Crystal & Space group & Theory & Computed electronic band gap [eV] \\
\hline
K2CrOF5 & Cmcm & r2SCAN+U & 2.18 \\